{"compound": "CH3NCCH2* → CH3NCCH* + H* on the Al-terminated RuAl(100) surface", "method": "harmonic transition-state theory on optB88-vdW//rev-vdW-DF2", "remark": "the same calculation in rev-vdW-DF2 missed its lab check on barriers", "log10 k_fwd (s⁻¹) at 200 °C": -2.7, "log10 k_fwd (s⁻¹) at 300 °C": 0.1, "log10 k_fwd (s⁻¹) at 400 °C": 2.1, "300 °C reverse rate constant per site at unit coverages, log10(k/s⁻¹)": 4.8, "log10 of the reaction probability per gas-surface collision at 300 °C": 0.0}
{"compound": "diamond cubic Si", "space_group": "Fd-3m", "system": "interstitial Y, charge +1, spin 1, about C3v symmetry, nucleus: Si with 4 Si at 2.31 to 2.55 Å and 1 Y at 2.57 Å, 2.57 Å from the atom with the most spin, mean of 3 alike", "method": "HSE06", "remark": "the ground state is unsure", "spin density integrated over the atom's Voronoi cell [electrons]": 0.048, "l = 0 projected spin population in the atom's PAW sphere [electrons]": 0.008, "site-projected net spin of p character (PAW sphere) [electrons]": -0.003, "d-orbital spin population in the atom's PAW sphere [electrons]": 0.009}
{"compound": "amorphous In-Ga-Zn-O (In:Ga:Zn = 10:1:1)", "system": "O atom (bonded to 3 In and 1 Zn; 3.73 Å from the defect) at interstitial H (charge -1; as a hydroxyl; nearest metals Zn at 2.5 Å, In at 2.6 Å, In at 2.6 Å, In at 3.0 Å and In at 3.3 Å)", "method": "LAK on r2SCAN geometries", "remark": "such values missed their lab check; a learned potential made the glass; it may ionize in a larger cell; metals trap two of the electrons, and in HSE06 such forms are almost never as stable as charge +1", "nuclear quadrupole coupling constant C_Q of ¹⁷O [MHz]": -0.81}
{"compound": "gaseous CoH2⁻", "system": "anion of: cobalt dihydride", "method": "ωB97M-V//ωB97X-D3(BJ)", "multiplicity of the electronic ground state": 3}